LDA predicts that LaY5C3Se3 (space group Cm) (remark: doubtful: it includes the strain energy of another functional's geometry) has a mixing energy relative to Y2CSe and La2CSe in the R-3m structure of 18.43 meV/atom.